At the r2SCAN+rVV10 level, a surface Al atom (bonded to 6 Ni and 2 Al, and to Cl of the adsorbate; 0.2 Å above the adsorbate-free surface's top heavy atom; one of 4 alike) beside intact adsorbed WCl5 on clean NiAl(110) slab (coverage 1.08 per nm²) shows a length of the shortest aluminum–nickel bond of 2.49 angstrom, a maximum bond distance r$_{max}$(Al–Ni) of 2.64 angstrom, an Al-Al bond length (min) of 2.86 angstrom, a longest Al–Al bond length of 2.90 angstrom and an interatomic distance of the Al-Cl bond (substrate to adsorbate) of 2.33 angstrom.